Calculations on Ba3Ag2P4 in C2/m with HSE06 hybrid DFT (remark: doubtful) yield a near-Fermi-level density of states (DOS, window half-width ≈ 0.2 eV) of 0.303 states/eV per atom.